NiInGa2 (Cmcm, orthorhombic) / DFT (r2SCAN) / width of hyperbolic range 0.00 eV / mean interband ε2 from 800 to 2500 nm 51
Ti3Mo2Pt (Cmmm, orthorhombic) / DFT (r2SCAN) / width of hyperbolic range 0.00 eV / mean interband ε2 from 800 to 2500 nm 56
Cu5GaSi (Cmcm, orthorhombic) / DFT (r2SCAN) / width of hyperbolic range 0.00 eV / mean interband ε2 from 800 to 2500 nm 43
Y2Au2In3 (C2/m, monoclinic) / DFT (r2SCAN) / width of hyperbolic range 0.00 eV / mean interband ε2 from 800 to 2500 nm 45
RuRh (P-6m2) / DFT (r2SCAN) / width of hyperbolic range 0.00 eV / mean interband ε2 from 800 to 2500 nm 87
Ba3Pd2Ag4 (C2/m) / DFT (r2SCAN) / width of hyperbolic range 0.00 eV / mean interband ε2 from 800 to 2500 nm 12
Y2Cu2Sn (Immm, orthorhombic) / DFT (r2SCAN) / width of hyperbolic range 0.00 eV / mean interband ε2 from 800 to 2500 nm 32
NiRhZn6 (Fmmm, orthorhombic) / DFT (r2SCAN) / width of hyperbolic range 0.00 eV / mean interband ε2 from 800 to 2500 nm 38
Sr2Pd (C2/m) / r2SCAN+rVV10 / width of hyperbolic range 0.00 eV / mean interband ε2 from 800 to 2500 nm 28
Sc4Ir2PdGa (R-3m) / DFT (r2SCAN) / width of hyperbolic range 0.00 eV / mean interband ε2 from 800 to 2500 nm 32
Ca3PdAg2 (P4/mmm) / DFT (r2SCAN) / width of hyperbolic range 0.00 eV / mean interband ε2 from 800 to 2500 nm 21
Mg4Ag3Al (P4/mmm, tetragonal) / DFT (r2SCAN) / width of hyperbolic range 0.00 eV / mean interband ε2 from 800 to 2500 nm 37
BaAuSb3 (P2_1/m, monoclinic) / r2SCAN+rVV10 / width of hyperbolic range 0.50 eV / mean interband ε2 from 800 to 2500 nm 22
Zr2Co (I4/mcm, tetragonal) / DFT (r2SCAN) / width of hyperbolic range 0.00 eV / mean interband ε2 from 800 to 2500 nm 54
AgAuZn3 (Cmcm) / DFT (r2SCAN) / width of hyperbolic range 0.00 eV / mean interband ε2 from 800 to 2500 nm 58
Ni2Cu5Zn5 (C2/m, monoclinic) / DFT (r2SCAN) / width of hyperbolic range 0.00 eV / mean interband ε2 from 800 to 2500 nm 29